| Crystal | System | Method | Remark | Result |
|---|---|---|---|---|
| low-density non-crystalline InGaZnO4 (mass density 5.53 g/cm³) | In atom (bonded to 5 O; 3.87 Å from the defect) at an O vacancy (charge 0; the missing O was bonded to 3 In; nearest metals In at 1.8 Å, In at 2.3 Å, In at 2.3 Å, Ga at 3.6 Å and Zn at 3.6 Å) | LAK on r²SCAN geometries | such values missed their lab check, which had only other elements; a learned potential made the glass | quadrupole coupling C_Q of ¹¹⁵In -172 MHz |
| In2O3 in the amorphous phase | In atom (bonded to 5 O at 2.06 to 2.25 Å), defect-free, quenched sample 3 | r²SCAN | such values missed their lab check, which had only other elements; a learned potential made the glass | quadrupole coupling C_Q of ¹¹⁵In 299 MHz; field-gradient asymmetry η 0.80 |
| amorphous ternary oxide containing indium and zinc in a mole ratio of 5 to 1 | In atom (with a share of the trapped electrons; neighbours O at 2.10, 2.13, 2.17 and 2.28 Å; nearest metal In at 2.83 Å; 4.34 Å from the defect) at interstitial H (charge -1; as a hydroxyl; nearest metals In at 2.4 Å, In at 2.7 Å, In at 2.7 Å, In at 2.7 Å and In at 2.8 Å) | HSE06 on r²SCAN geometries | such values missed their lab check, which had only other elements; a learned potential made the glass; it may ionize in a larger cell; metals trap two of the electrons, and in HSE06 such forms are almost never as stable as charge +1 | quadrupole coupling C_Q of ¹¹⁵In 287 MHz; field-gradient asymmetry η 0.59 |
| a-InGaZnO (In:Ga:Zn = 1:3:6) | In atom (bonded to 4 O at 2.02 to 2.13 Å), defect-free, quenched sample 1 | LAK on r²SCAN geometries | such values missed their lab check, which had only other elements; a learned potential made the glass | quadrupole coupling C_Q of ¹¹⁵In -224 MHz |
| amorphous ternary oxide containing indium and gallium in a mole ratio of 3 to 1 | In atom (bonded to 6 O; 3.60 Å from the defect) at an O vacancy (charge +2; the missing O was bonded to 3 In; nearest metals In at 2.2 Å, In at 2.3 Å, In at 2.3 Å, In at 3.6 Å and In at 3.6 Å) | LAK on r²SCAN geometries | such values missed their lab check, which had only other elements; a learned potential made the glass | quadrupole coupling C_Q of ¹¹⁵In 182 MHz |
| amorphous In-Ga oxide (In:Ga = 1:1) | In atom (bonded to 6 O at 2.03 to 2.41 Å), defect-free, quenched sample 4 | LAK on r²SCAN geometries | such values missed their lab check, which had only other elements; a learned potential made the glass | quadrupole coupling C_Q of ¹¹⁵In -393 MHz |
| amorphous In-Ga-Zn oxide (In:Ga:Zn = 4:1:1) | In atom (bonded to 6 O at 2.05 to 2.64 Å), defect-free, quenched sample 4 | r²SCAN | such values missed their lab check, which had only other elements; a learned potential made the glass | quadrupole coupling C_Q of ¹¹⁵In 236 MHz; field-gradient asymmetry η 0.48 |
| amorphous In-Ga-Zn oxide (In:Ga:Zn = 1:1:4) | In atom (with a share of the trapped electrons; neighbours O at 2.08, 2.12 and 2.15 Å; nearest metal In at 2.77 Å; 4.23 Å from the defect) at interstitial H (charge -1; as a hydroxyl; nearest metals Ga at 2.5 Å, Zn at 2.7 Å, In at 2.8 Å, Ga at 3.4 Å and Zn at 3.6 Å) | HSE06 on r²SCAN geometries | such values missed their lab check, which had only other elements; a learned potential made the glass; metals trap two of the electrons, and in HSE06 such forms are almost never as stable as charge +1; includes a lasting rearrangement of the glass | quadrupole coupling C_Q of ¹¹⁵In -290 MHz; field-gradient asymmetry η 0.45 |
| a-InGaZnO (In:Ga:Zn = 2:1:2) | In atom (bonded to 5 O; 3.64 Å from the defect) at interstitial H (charge -1; as H on metal; nearest metals Zn at 1.6 Å, Ga at 1.8 Å, In at 3.0 Å, Zn at 3.5 Å and In at 3.5 Å) | LAK on r²SCAN geometries | such values missed their lab check, which had only other elements; a learned potential made the glass; usually not the lowest form at this charge; includes a lasting rearrangement of the glass | quadrupole coupling C_Q of ¹¹⁵In 281 MHz |
| amorphous In-Zn oxide (In:Zn = 1:1) | In atom (bonded to 6 O; 2.72 Å from the defect) at an O vacancy (charge +2; the missing O was bonded to 4 In; nearest metals In at 2.1 Å, In at 2.3 Å, In at 2.6 Å, In at 2.7 Å and Zn at 3.0 Å) | LAK on r²SCAN geometries | such values missed their lab check, which had only other elements; a learned potential made the glass; includes a lasting rearrangement of the glass | quadrupole coupling C_Q of ¹¹⁵In 197 MHz |
| amorphous In-Zn oxide (In:Zn = 1:3) | In atom (bonded to 5 O at 2.11 to 2.27 Å), defect-free, quenched sample 4 | r²SCAN | such values missed their lab check, which had only other elements; a learned potential made the glass | quadrupole coupling C_Q of ¹¹⁵In 247 MHz; field-gradient asymmetry η 0.54 |
| a-InGaZnO (In:Ga:Zn = 5:1:3) | In atom (neighbours O at 2.15, 2.25, 2.31, 2.38 and 2.43 Å; H at 1.85 Å; nearest metal Zn at 2.90 Å; 1.74 Å from the defect) at an O vacancy holding one H (charge -1; as H on metal; the missing O was bonded to 3 In and 1 Zn; nearest metals In at 1.7 Å, Zn at 2.1 Å, In at 2.5 Å, In at 2.6 Å and In at 3.4 Å) | LAK on r²SCAN geometries | such values missed their lab check, which had only other elements; a learned potential made the glass; it may ionize in a larger cell; metals trap two of the electrons, and in HSE06 such forms are almost never as stable as charge +1 | quadrupole coupling C_Q of ¹¹⁵In 264 MHz; field-gradient asymmetry η 0.49 |
| amorphous In-Ga-Zn oxide (In:Ga:Zn = 10:1:1) | In atom (bonded to 5 O; 3.09 Å from the defect) at interstitial H (charge -1; as a hydroxyl; nearest metals In at 2.6 Å, Ga at 2.7 Å, In at 2.7 Å, In at 3.1 Å and Zn at 3.2 Å) | r²SCAN | such values missed their lab check, which had only other elements; a learned potential made the glass; metals trap two of the electrons, and in HSE06 such forms are almost never as stable as charge +1; includes a lasting rearrangement of the glass | quadrupole coupling C_Q of ¹¹⁵In 145 MHz; field-gradient asymmetry η 0.57 |
| a-InGaZnO (In:Ga:Zn = 2:1:1) | In atom (neighbours O at 2.08, 2.17, 2.23 and 2.24 Å; H at 1.87 Å; nearest metal Zn at 3.32 Å; 1.87 Å from the defect) at an O vacancy holding one H (charge +1; as H on metal; the missing O was bonded to 2 In and 1 Ga; nearest metals In at 2.1 Å, In at 2.4 Å, Zn at 2.6 Å, Ga at 2.7 Å and Zn at 3.1 Å) | LAK on r²SCAN geometries | such values missed their lab check, which had only other elements; a learned potential made the glass | quadrupole coupling C_Q of ¹¹⁵In 359 MHz; field-gradient asymmetry η 0.78 |
| a-InGaZnO (In:Ga:Zn = 3:1:2) | In atom (bonded to 5 O; to 6 O without the defect; 2.35 Å from the defect) at an O vacancy (charge +2; the missing O was bonded to 3 In and 1 Zn; nearest metals In at 2.4 Å, In at 2.4 Å, In at 2.4 Å, Zn at 2.9 Å and In at 3.2 Å) | r²SCAN | such values missed their lab check, which had only other elements; a learned potential made the glass | quadrupole coupling C_Q of ¹¹⁵In -251 MHz; field-gradient asymmetry η 0.80 |